Calculated properties

r2SCAN+U predicts that Cr₃(PO₄)₂ (chromous phosphate) (space group #14) has a bulk modulus of 104 GPa. r2SCAN meta-GGA predicts that Rh₁₂NiCr₃ (space group #123) has a bulk modulus of 241 GPa. r2SCAN meta-GGA gives W₃Ta (space group #8) a bulk modulus of 290 GPa. r2SCAN meta-GGA gives InAu₂Ba₂ (space group #15) a bulk modulus of 40 GPa. r2SCAN+rVV10 gives Y₄CaSrS₈ (space group #160) a bulk modulus of 62 GPa. r2SCAN meta-GGA gives BaNi2Sb2 (space group C2/m) a bulk modulus of 54 GPa. r2SCAN meta-GGA gives CuMg4O5 (space group C2/m) a bulk modulus of 159 GPa. r2SCAN meta-GGA predicts that Ir₄Rh₃Cr₂ (space group #12) has a bulk modulus of 280 GPa.